Simulation summary

optB88-vdW//rev-vdW-DF2 run on the reaction RuCl2(CO)3* → RuCl2(CO)2* + CO* on Ru/Si-terminated CsCl-type RuSi(110) precovered with 3.1 N(CH3)2 per nm², 0.97 nm² cell (remark: the same calculation in rev-vdW-DF2 missed its lab check on clean surfaces' barriers; the surface itself rearranges; the layer rearranges into a higher form than its reference, and a lower one may exist; further bonds break past the saddle) finished: activation barrier from the adsorbed reactant = 0.50 eV, energy of the transition state relative to the gas-phase reactant = -2.74 eV, energy of the transition state less that on the clean surface, both relative to the gas = -0.08 eV